{"formula": "TiMoN2", "sg": "P-3m1", "case": "+1.5% biaxial strain in the (0001) plane, other dimensions held", "xc": "DFT-r2SCAN", "remark": "doubtful", "density of states within about 0.2 eV of the Fermi energy [states/eV per atom]": 0.329}
{"formula": "FeCoPt3Ni3", "sg": "P-4m2", "xc": "DFT-PBEsol", "ΔHf [eV per atom]": -0.1}
{"formula": "Sn4Ge3Si3", "sg": "R3m, rhombohedral", "case": "+3.6% shear strain between [11-20] and [0001]", "xc": "DFT-PBE", "density of states within about 0.2 eV of the Fermi energy [states/eV per atom]": 0.103, "E_strain [meV per atom]": 3.130, "shear stress τ [GPa]": 1.001}
{"formula": "GeSb2S4", "case": "two-dimensional crystal", "xc": "rev-vdW-DF2", "cell parameter a [angstrom]": 3.841, "average nearest-neighbor distance [angstrom]": 2.656, "vertical height h between the lowest and highest atoms [angstrom]": 10.06, "shortest S nearest-neighbour distance [angstrom]": 2.510, "distance from sulfur to the furthest atom in its first coordination sphere [angstrom]": 2.887}
{"formula": "In3AlSb4", "sg": "P3m1", "xc": "DFT-PBEsol", "remark": "doubtful", "VRH shear modulus G [GPa]": 19.35, "Young's modulus E in the Hill approximation [GPa]": 50.23, "elastic modulus C11 [GPa]": 70.81, "elastic modulus C12 [GPa]": 34.56, "elastic modulus C13 [GPa]": 20.25, "elastic modulus C33 [GPa]": 81.54}
{"formula": "HgZnTe2", "sg": "P-4m2, tetragonal", "xc": "PET-OMat-S (machine-learned potential)", "relative energy vs. the Pm polymorph [meV per atom]": -176.1}
{"formula": "manganese monotelluride", "sg": "Cmcm, orthorhombic", "case": "+3% biaxial strain in the (001) plane", "xc": "CHGNet 0.3.0 (machine-learned potential)", "remark": "doubtful", "E_strain [meV per atom]": 11.23, "average of the two in-plane principal stresses (tension taken as positive) [GPa]": 2.622}
{"formula": "4H-germanium", "case": "+2% biaxial strain in the (0001) plane", "xc": "PW91", "remark": "without LO-TO splitting", "top zone-centre optical mode [1/cm]": 262, "measured": "unstrained Ge (diamond, Fd-3m): highest zone-centre phonon 300.7 cm⁻¹ (single crystal, 298 K, Raman scattering)"}
{"formula": "Al2AsSb", "sg": "F-43m", "case": "-1.5% biaxial strain in the (001) plane, other dimensions held", "xc": "DFT-PBEsol", "electron effective mass m* [m_e]": 0.11}
{"formula": "BeZnSe2", "sg": "P3m1, trigonal", "xc": "PBE+D3(BJ)", "calculated band gap Eg [eV]": 2.3}
{"formula": "SnMoSe4", "sg": "P-6m2, hexagonal", "xc": "rev-vdW-DF2", "V/N [Å^3/atom]": 23}
{"formula": "In2Ga2PSb3", "sg": "R3m, rhombohedral", "xc": "DFT-PBEsol", "V/N [Å^3/atom]": 29}
{"formula": "CoRu2Si6", "sg": "Immm, orthorhombic", "xc": "DFT-PBEsol", "V/N [Å^3/atom]": 14}
{"formula": "TiTa3NbC5", "sg": "R3m", "case": "-3% uniaxial strain along [0001]", "xc": "PET-OMat-S (machine-learned potential)", "V/N [Å^3/atom]": 11}
{"formula": "Au2In3Ag", "sg": "R3m, rhombohedral", "xc": "DFT-PBEsol", "mass per unit volume [g/cc]": 10.49, "average nearest-neighbor distance [angstrom]": 2.755, "cell parameter a [angstrom]": 4.556, "lattice constant c [angstrom]": 22.35, "⟨dNN⟩ (Ag site, 4-fold coordination) [angstrom]": 2.817}
{"formula": "Ti3GeO8", "sg": "P3m1, trigonal", "case": "+2% biaxial strain in the (11-20) plane, other dimensions held", "xc": "DFT-PBEsol", "average nearest-neighbor distance [angstrom]": 1.806, "shortest O nearest-neighbour distance [angstrom]": 1.778, "distance from oxygen to the furthest atom in its first coordination sphere [angstrom]": 1.839}
{"formula": "rock-salt SrSe", "sg": "Fm-3m", "case": "+3% biaxial strain in the (001) plane, other dimensions held", "xc": "WC", "remark": "doubtful", "electron effective mass m* [m_e]": 0.40}
{"formula": "HfMoS4", "sg": "Pm, monoclinic", "case": "-2% biaxial strain in the (001) plane", "xc": "PBE+D3(BJ)", "V/N [Å^3/atom]": 18}
{"formula": "Co8Si3Ge", "sg": "Pm, monoclinic", "case": "+1.5% biaxial strain in the (001) plane", "xc": "DFT-r2SCAN", "density of states within about 0.4 eV of the Fermi energy [states/eV per atom]": 0.665, "near-EF spin polarization [%]": -40.28, "max. atomic spin moment ms [μ_B]": 1.189}
{"formula": "SrCaF4", "sg": "R-3m, rhombohedral", "case": "+3% biaxial strain in the (0001) plane", "xc": "DFT-PBEsol", "remark": "without LO-TO splitting", "top zone-centre optical mode [1/cm]": 323}
{"formula": "Tl4ClBr3", "sg": "Cmmm, orthorhombic", "xc": "PET-MAD-S 1.6 (machine-learned potential)", "remark": "without LO-TO splitting", "top zone-centre optical mode [1/cm]": 108}
{"formula": "TaHfN", "sg": "P4/nmm, tetragonal", "xc": "PET-OMAD-S (machine-learned potential)", "ΔHf [eV per atom]": -0.9}
{"formula": "LiBiSn2O6", "sg": "P4/mmm, tetragonal", "xc": "DFT-PBE", "remark": "doubtful", "hole effective mass (harmonic mean over directions) [m_e]": 1.622}
{"formula": "Li4AgInSn2", "sg": "R-3m, rhombohedral", "case": "+0.75% uniaxial strain along [11-20]", "xc": "DFT-PBE", "calculated band gap Eg [eV]": 0.0}